Calculated properties

* MoSeTe in R3m: HSE06@PBE calculated min. direct gap 1.815 eV
* ordered Sc<sub>0.75</sub>Al<sub>0.25</sub>N in #6, under uniaxial strain of +3% in the [100] direction: CHGNet 0.3.0 (machine-learned potential) (remark: doubtful) strain energy 5.885 meV atom⁻¹, tension-positive uniaxial stress 3.888 GPa
* Cd4S3Se in Pm: PBEsol+D3(BJ) mean atomic volume 24.6 Å3/atom
* TiTaCo6 in P4/mmm, +3% uniaxial strain along [100]: PBEsol unit cell dimension c 7.044 Å, ρ 10.56 g/cm^3, average nearest-neighbor distance ⟨d<sub>NN</sub>⟩ 2.484 Å, shortest Ta–neighbor distance in the first coordination shell 2.518 Å, d<sub>max</sub> from Ta to its first coordination shell 2.566 Å, average lateral strain -0.980 %